Calculated properties

Compound	Symmetry	Case	Theory	Remark	Result
Y$_4$Ti$_4$Ga$_3$Ge	#107	on the lattice of Y4Ti4Si3Ge	PBEsol	-	DOS near E$_F$ (about ±0.4 eV) 1.238 states/eV per atom
YZnIn$_2$	#12	-	optB88-vdW	-	DOS near E$_F$ (about ±0.4 eV) 0.382 states/eV per atom
PtTe$_5$	#2	-	r²SCAN+SOC	-	DOS near E$_F$ (about ±0.4 eV) 0.380 states/eV per atom
Sn4S3Se3Te2	P3m1	-	r²SCAN+rVV10	-	DOS near E$_F$ (about ±0.4 eV) 0.173 states/eV per atom; G$_{VRH}$ 17.50 GPa; polycrystalline Young's modulus (Hill) 44.42 GPa; elastic stiffness coefficient c$_{11}$ 94.92 GPa; elastic stiffness coefficient c$_{12}$ 38.82 GPa; elastic stiffness coefficient c$_{13}$ 13.96 GPa
Ca$_2$Pd$_2$CoNiP$_4$	#21	-	WC	-	DOS near E$_F$ (about ±0.4 eV) 0.543 states/eV per atom; spin polarization ratio near the Fermi energy -15.70 %; maximum site-projected spin moment 0.864 Bohr magnetons
AuPdSn	#44	-	r²SCAN+SOC	-	DOS near E$_F$ (about ±0.4 eV) 0.382 states/eV per atom
SrZn$_2$Al$_2$	#69	-	AM05	-	DOS near E$_F$ (about ±0.4 eV) 0.387 states/eV per atom
LuPtP	#38	-	SOGGA	-	DOS near E$_F$ (about ±0.4 eV) 0.374 states/eV per atom
Ba3Mg2ZnCu6	C2/m	-	HSE06	-	DOS near E$_F$ (about ±0.4 eV) 0.436 states/eV per atom
LiCoNiGe	F-43m	-	HSE06	-	DOS near E$_F$ (about ±0.4 eV) 0.326 states/eV per atom; highest Γ-point phonon frequency of the simulation cell 492.0 1/cm
Ga$_6$N$_2$SbAs$_3$	#1	-	r2SCAN	-	DOS near E$_F$ (about ±0.4 eV) 0.049 states/eV per atom; G$_{VRH}$ 53.10 GPa; polycrystalline Young's modulus (Hill) 132.2 GPa; highest Γ-point phonon frequency of the simulation cell 592.1 1/cm; energy of mixing ΔE$_{mix}$ (reference states: Ga$_3$NAs$_2$ and Ga$_3$NSb$_2$, both in space group Imm2) 18.76 meV atom⁻¹; isotropic Poisson ratio (VRH) 0.245
Y$_3$MgPt$_4$Sb$_4$	#215	-	HSE06	-	DOS near E$_F$ (about ±0.4 eV) 0.225 states/eV per atom
AlGaPN	I-4m2	-	GAM	-	DOS near E$_F$ (about ±0.4 eV) 0.323 states/eV per atom
Ti3Sn2S5Se5	P3m1	-	OFR2	-	DOS near E$_F$ (about ±0.4 eV) 0.254 states/eV per atom
Ta6C5	C2/m	+2% biaxial strain in the (001) plane, other dimensions held	BEEF-vdW	-	DOS near E$_F$ (about ±0.4 eV) 0.341 states/eV per atom; strain energy per atom 18.02 meV atom⁻¹; average in-plane normal stress (+ tensile, − compressive) 11.44 GPa
V$_5$Mo	#10	-	PBEsol	doubtful: it relaxed to a cell whose proportions differ from the given one's by over 8%	DOS near E$_F$ (about ±0.4 eV) 1.360 states/eV per atom; highest Γ-point phonon frequency of the simulation cell 294.6 1/cm
CaYRh$_2$	#65	-	optB88-vdW	-	DOS near E$_F$ (about ±0.4 eV) 0.425 states/eV per atom
CoGe$_2$	#64	-1.5% biaxial strain in the (001) plane	PBEsol	-	DOS near E$_F$ (about ±0.4 eV) 0.424 states/eV per atom; strain energy per atom 5.812 meV atom⁻¹; average in-plane normal stress (+ tensile, − compressive) -4.545 GPa
SnGeSi	#2	-	WC	-	DOS near E$_F$ (about ±0.4 eV) 0.062 states/eV per atom
HfCoNiIn	I-4m2	-	HSE06	-	DOS near E$_F$ (about ±0.4 eV) 0.142 states/eV per atom; spin polarization ratio near the Fermi energy 81.74 %; maximum site-projected spin moment 1.774 Bohr magnetons
L10 IrMn	P4/mmm	+2.25% uniaxial strain along [001], other dimensions held	r2SCAN	-	DOS near E$_F$ (about ±0.4 eV) 1.135 states/eV per atom; highest Γ-point phonon frequency of the simulation cell 238.2 1/cm; maximum site-projected spin moment 3.565 Bohr magnetons; strain energy per atom 5.472 meV atom⁻¹; stress along the uniaxial loading direction (positive for tension) 4.897 GPa
Cu$_2$ZnSnSe$_2$S$_2$	#35	-	PBEsol	-	DOS near E$_F$ (about ±0.4 eV) 0.183 states/eV per atom; G$_{VRH}$ 27.24 GPa; polycrystalline Young's modulus (Hill) 72.65 GPa; highest Γ-point phonon frequency of the simulation cell 304.1 1/cm; energy of mixing ΔE$_{mix}$ (reference states: Cu$_2$ZnSnS$_4$ and Cu$_2$ZnSnSe$_4$, both in space group P$\bar{4}$2m) 6.418 meV atom⁻¹; isotropic Poisson ratio (VRH) 0.334
MnNi	#123	on the lattice of MnCu	LDA+SOC	-	DOS near E$_F$ (about ±0.4 eV) 1.256 states/eV per atom; maximum site-projected spin moment 3.083 Bohr magnetons; maximum absolute local orbital moment 0.017 Bohr magnetons
Co$_2$Al$_2$PbSi	#74	on the lattice of Co2Al2SiGe	HSE06	-	DOS near E$_F$ (about ±0.4 eV) 0.381 states/eV per atom
W2Mo2Si7Ge	I4mm	-	HSE06	-	DOS near E$_F$ (about ±0.4 eV) 0.066 states/eV per atom; energy of mixing ΔE$_{mix}$ (reference states: WMoGe$_4$ and WMoSi$_4$, both in space group P4/mmm) 8.287 meV atom⁻¹
HfTiIr$_6$	#225	-	AM05	-	DOS near E$_F$ (about ±0.4 eV) 0.745 states/eV per atom
Al$_4$PAs$_3$	#12	-	PBEsol	-	DOS near E$_F$ (about ±0.4 eV) 0.345 states/eV per atom; highest Γ-point phonon frequency of the simulation cell 304.4 1/cm
ZrTaAg	#129	-	r2SCAN	-	DOS near E$_F$ (about ±0.4 eV) 0.820 states/eV per atom
Hf$_6$Nb$_2$CrIn$_3$	#65	-	r²SCAN+rVV10	-	DOS near E$_F$ (about ±0.4 eV) 0.793 states/eV per atom; energy of mixing ΔE$_{mix}$ (reference states: Hf$_2$CrIn and Hf$_2$NbIn, both in space group P4/mmm) 15.64 meV atom⁻¹
Mn2CoPt9	P-3m1	-	LDA	not the ground state	DOS near E$_F$ (about ±0.4 eV) 1.100 states/eV per atom; spin polarization ratio near the Fermi energy -7.28 %; maximum site-projected spin moment 3.521 Bohr magnetons
CaCdCu$_4$O$_6$	#25	+3% biaxial strain in the (100) plane, other dimensions held	PBEsol+D3(BJ)	-	DOS near E$_F$ (about ±0.4 eV) 0.307 states/eV per atom
Ti2GeSi3	P4/mmm	on the lattice of W2GeSi3	optB88-vdW	-	DOS near E$_F$ (about ±0.4 eV) 0.880 states/eV per atom